First-principles data

[r²SCAN] Tl3AsSe4 (Pnma): enthalpy of formation = -0.4 eV atom⁻¹
[r²SCAN] strontium disilicide (SrSi2) (P6/mmm): calculated density = 3.50 g/cm^3, E_hull (compound itself excluded from the hull) = 66 meV atom⁻¹, cohesive energy (E_coh) = 4.07 eV atom⁻¹, DOS at the Fermi level = 0.57 per eV per atom; vs observed: SrSi2 (phase not stated): density 3.35 g/cm³ (cubic)
[r²SCAN] Na2HgGeO4 (I-4): enthalpy of formation = -1.5 eV atom⁻¹
[HSE06, on the structure from r2SCAN, of the electrons alone, at long wavelengths] gadolinium orthovanadate (GdVO4) (I4_1/amd): Δn (HSE06) = 0.183, HSE06 refractive index = 1.957